Crystal, System, Functional, Remark, Nuclear quadrupole coupling constant C_Q of ¹⁷O [MHz]
low-density amorphous structure of InGaZnO4 at 4.75 grams per cubic centimetre, "O atom (bonded to 1 In and 2 Ga; 3.03 Å from the defect) at an O vacancy holding one H (charge -1; as H on metal; the missing O was bonded to 1 In and 2 Ga; nearest metals Ga at 1.6 Å, Ga at 1.8 Å, In at 2.3 Å, Zn at 3.2 Å and Zn at 3.2 Å)", HSE06 on r²SCAN geometries, "such values missed their lab check; a learned potential made the glass; metals trap two of the electrons, and in HSE06 such forms are almost never as stable as charge +1", 3.82